First-principles data

| Compound | Symmetry | Theory | Effective mass of electrons [m_e] |
|---|---|---|---|
| Ba3NaS6U | R-3c | r2SCAN+rVV10 | 4.20 |